Simulation summary

Compound & Case & Functional & Remark & Ge 4p character of the added electron's orbital after structural rearrangement of the anion [%] & O 2p character of the added electron's orbital after structural rearrangement of the anion [%] & Root-mean-square radius of the orbital occupied by the excess electron in the rearranged anion [Å] \\
\hline
gaseous Ge(dmae)2 & name: bis(2-dimethylaminoethoxo)germanium & ωB97M-V//ωB97X-D3(BJ) & the ion is at best metastable & 86 & 7 & 2.1 \\